Computed values

[AM05] Ag6NiRh2Au3 (space group Cmmm): electronic DOS in a window of about ±0.4 eV centered on the Fermi energy = 0.905 states/eV per atom, spin polarization near the Fermi level = -24.37 %, largest on-site spin moment = 0.484 μB
[DFT-HSE06] SrIr2Zn (space group R-3m), neutral Ir vacancy, 32-atom cell: electronic DOS in a window of about ±0.4 eV centered on the Fermi energy = 0.474 states/eV per atom
[r²SCAN+SOC] MgHfAl2 (space group P4/mmm, tetragonal), Ag_Mg, 1 in 8: electronic DOS in a window of about ±0.4 eV centered on the Fermi energy = 0.292 states/eV per atom
[r²SCAN+D3(BJ)-ATM] La3Pd4Zn4 (space group C2/m, monoclinic), Ge_Zn, 1 in 12: electronic DOS in a window of about ±0.4 eV centered on the Fermi energy = 0.513 states/eV per atom
[DFT-r2SCAN] HfCo6Zn5 (space group Cmmm, orthorhombic): electronic DOS in a window of about ±0.4 eV centered on the Fermi energy = 0.946 states/eV per atom
[r²SCAN+D3(BJ)-ATM] TaNb3W5 (space group Imm2, orthorhombic): electronic DOS in a window of about ±0.4 eV centered on the Fermi energy = 0.622 states/eV per atom, energy relative to the composition-weighted average of Nb4W5 and Ta4W5 in their I4/mmm forms = 0.595 meV per atom
[DFT-PBEsol] Ti3InN2 (space group P63/mmc, hexagonal), neutral Ti_In, 48-atom cell: electronic DOS in a window of about ±0.4 eV centered on the Fermi energy = 0.544 states/eV per atom
[r²SCAN+SOC] NiCuAl2 (space group Fm-3m, cubic): electronic DOS in a window of about ±0.4 eV centered on the Fermi energy = 0.221 states/eV per atom
[DFT-HSE06] α-Ta2C, Au_Ta, 1 in 18: electronic DOS in a window of about ±0.4 eV centered on the Fermi energy = 0.195 states/eV per atom
[MVS] corundum-type V2O3 (space group R-3c), W substituting for V, 1 in 16: electronic DOS in a window of about ±0.4 eV centered on the Fermi energy = 0.577 states/eV per atom, spin polarization near the Fermi level = 91.81 %, net spin magnetic moment per cell = 26.99 μB, largest on-site spin moment = 1.848 μB
[SOGGA] Mn15VB16 (space group P1, triclinic): electronic DOS in a window of about ±0.4 eV centered on the Fermi energy = 0.693 states/eV per atom, spin polarization near the Fermi level = 25.58 %, largest on-site spin moment = 1.871 μB
[DFT-PBEsol] MgIrGe (space group P4/nmm, tetragonal), Mn_Ir, 1 in 8: electronic DOS in a window of about ±0.4 eV centered on the Fermi energy = 0.394 states/eV per atom, spin polarization near the Fermi level = -2.12 %, net spin magnetic moment per cell = 2.064 μB, largest on-site spin moment = 2.296 μB
[DFT-PBEsol] TaNb2Si5Ge (space group P1, triclinic): electronic DOS in a window of about ±0.4 eV centered on the Fermi energy = 0.315 states/eV per atom, arithmetic mean of the Voigt and Reuss shear moduli = 143.9 GPa, VRH Young's modulus = 343.2 GPa, highest zone-center phonon frequency of the computed cell = 399.5 cm^-1, energy relative to the composition-weighted average of TaNb2Ge6 and TaNb2Si6 in their C222 forms = 8.913 meV per atom, Poisson's ratio (Voigt–Reuss–Hill average) = 0.192
[DFT-HSE06] TmH3 (space group P63/mmc, hexagonal), Sr_Tm, 1 in 6 (remark: doubtful: the cell isn't fully relaxed): electronic DOS in a window of about ±0.4 eV centered on the Fermi energy = 0.053 states/eV per atom, spin polarization near the Fermi level = 5.67 %, net spin magnetic moment per cell = 9.575 μB, largest on-site spin moment = 1.957 μB
[SCAN+rVV10] SrLa2Bi9 (space group P4/mmm), Ge substituting for Bi (site 2 of 4), 1 in 18: electronic DOS in a window of about ±0.4 eV centered on the Fermi energy = 0.527 states/eV per atom
[sX-LDA] BaMg7Al5 (space group Cm, monoclinic): electronic DOS in a window of about ±0.4 eV centered on the Fermi energy = 0.381 states/eV per atom
[DFT-r2SCAN] Y2FeIr4P3 (space group P-4m2, tetragonal), Cr_Fe, 1 in 4: electronic DOS in a window of about ±0.4 eV centered on the Fermi energy = 0.320 states/eV per atom, spin polarization near the Fermi level = 12.70 %, net spin magnetic moment per cell = 7.971 μB, largest on-site spin moment = 2.752 μB
[SG4] BaCu2Al3 (space group P6/mmm), Ni substituting for Cu, 1 in 12: electronic DOS in a window of about ±0.4 eV centered on the Fermi energy = 0.398 states/eV per atom
[DFT-r2SCAN] Mg2ScCu (space group P4mm), Zn substituting for Mg (4-fold site), 5% Zn: electronic DOS in a window of about ±0.4 eV centered on the Fermi energy = 0.539 states/eV per atom
[BEEF-vdW] Sr2Ir3AuGa4 (space group C222): electronic DOS in a window of about ±0.4 eV centered on the Fermi energy = 0.485 states/eV per atom
[r²SCAN+D3(BJ)] Ta3B4 (space group Immm), In substituting for Ta (7-fold site), 6.67% In: electronic DOS in a window of about ±0.4 eV centered on the Fermi energy = 0.232 states/eV per atom
[r²SCAN+D3(BJ)-ATM] Cs2OsCl5Br (space group I4mm, tetragonal) (remark: doubtful: the cell's symmetry or starting geometry may have kept it from a lower structure): electronic DOS in a window of about ±0.4 eV centered on the Fermi energy = 0.360 states/eV per atom, spin polarization near the Fermi level = -99.47 %
[DFT-PBEsol] BaNbP2O8 (space group C2/m, monoclinic), Cl_O (site 2 of 3), 1 in 24 (remark: doubtful: the average over energy may be far from the value at the Fermi level itself, and can even change the other way): electronic DOS in a window of about ±0.4 eV centered on the Fermi energy = 0.511 states/eV per atom
[AM05] Si6C (space group R3m, rhombohedral): electronic DOS in a window of about ±0.4 eV centered on the Fermi energy = 0.097 states/eV per atom